Within r²SCAN, Mg<sub>4</sub>PdSn<sub>2</sub> (Cmmm) is found to have an interband ε2 (3 eV) of 14 and an interband ε2 (5 eV) of 4.1.
YPd<sub>5</sub>As<sub>2</sub> (Immm) was studied in r²SCAN, where its interband ε2 (3 eV) equals 9.8 and its interband ε2 (5 eV) equals 5.8.
VCoRhZn (F-43m) was studied in r²SCAN, where its interband ε2 (0.5 eV) equals 43, its interband ε2 (0.75 eV) equals 39, its interband ε2 (1 eV) equals 39, its interband ε2 (1.25 eV) equals 33, its interband ε2 (1.5 eV) equals 31 and its interband ε2 (2 eV) equals 47.
RuPd<sub>8</sub> (I4/mmm) was studied in r²SCAN, where its interband ε2 (3 eV) equals 11 and its interband ε2 (5 eV) equals 4.9.
Within r²SCAN, Pd<sub>8</sub>AsTe<sub>2</sub> (C2/m) is found to have an interband ε2 (3 eV) of 12 and an interband ε2 (5 eV) of 6.1.
La<sub>3</sub>Ni<sub>2</sub>Si<sub>4</sub> (C2/m) was studied in r²SCAN, where its interband ε2 (3 eV) equals 11 and its interband ε2 (5 eV) equals 9.5.
Within r²SCAN+rVV10, PtAuSe<sub>4</sub> (C2/m) is found to have an interband ε2 (0.5 eV) of 60, an interband ε2 (0.75 eV) of 48, an interband ε2 (1 eV) of 44, an interband ε2 (1.25 eV) of 39, an interband ε2 (1.5 eV) of 30 and an interband ε2 (2 eV) of 23.
Sc<sub>6</sub>CoAs<sub>2</sub> (P-62m) was studied in r²SCAN, where its interband ε2 (0.5 eV) equals 40, its interband ε2 (0.75 eV) equals 29, its interband ε2 (1 eV) equals 23, its interband ε2 (1.25 eV) equals 21, its interband ε2 (1.5 eV) equals 20 and its interband ε2 (2 eV) equals 16.
PdPt6Zn2 (C2/m) was studied in r²SCAN, where its interband ε2 (0.5 eV) equals 109, its interband ε2 (0.75 eV) equals 63, its interband ε2 (1 eV) equals 43, its interband ε2 (1.25 eV) equals 32, its interband ε2 (1.5 eV) equals 26 and its interband ε2 (2 eV) equals 18.
LaTiPO (P4/nmm) was studied in r²SCAN, where its interband ε2 (3 eV) equals 6.2 and its interband ε2 (5 eV) equals 8.3.
Within r²SCAN, Ni (I4/mmm) is found to have an interband ε2 (0.5 eV) of 35, an interband ε2 (0.75 eV) of 24, an interband ε2 (1 eV) of 29, an interband ε2 (1.25 eV) of 26, an interband ε2 (1.5 eV) of 24 and an interband ε2 (2 eV) of 18.
Mn2FeF8 (I-42m) was studied in r²SCAN+U, where its interband ε2 (3 eV) equals 1.7 and its interband ε2 (5 eV) equals 0.97.
Within r²SCAN, Sr<sub>3</sub>Pd<sub>4</sub>Sn<sub>2</sub> (C2/m) is found to have an interband ε2 (0.5 eV) of 50, an interband ε2 (0.75 eV) of 24, an interband ε2 (1 eV) of 22, an interband ε2 (1.25 eV) of 24, an interband ε2 (1.5 eV) of 17 and an interband ε2 (2 eV) of 9.0.
Within r²SCAN+rVV10, LaZrSb (P4/nmm) is found to have an interband ε2 (0.5 eV) of 22, an interband ε2 (0.75 eV) of 25, an interband ε2 (1 eV) of 23, an interband ε2 (1.25 eV) of 22, an interband ε2 (1.5 eV) of 15 and an interband ε2 (2 eV) of 13.
LaAgIn (P-62m) was studied in r²SCAN, where its interband ε2 (0.5 eV) equals 46, its interband ε2 (0.75 eV) equals 40, its interband ε2 (1 eV) equals 40, its interband ε2 (1.25 eV) equals 37, its interband ε2 (1.5 eV) equals 24 and its interband ε2 (2 eV) equals 24.
Within r²SCAN, SrGa<sub>2</sub>Al (Pnma) is found to have an interband ε2 (3 eV) of 20 and an interband ε2 (5 eV) of 6.1.